crystal  symmetry  system  theory  electron peak velocity v_peak [10⁷ cm/s]  applied field needed to bring electrons to 90% of their highest drift velocity [kV/cm]  relative decrease in electron velocity between the peak-velocity field and twice that field [%]  electron drift velocity at 100 kV/cm [10⁷ cm/s]  average energy per electron in an electric field of 100 kV/cm [eV]  electron v_avg from x = 0 to 50 nm under an applied field of 100 kV/cm [10⁷ cm/s]
GaSe  C2/m, no. 12  bands: hse06, direction: fastest, kelvin: 300, field: 100, length: 50  ensemble Monte Carlo (on r2SCAN's valleys corrected by HSE06)  1.02  22  19  0.73  0.398  1.99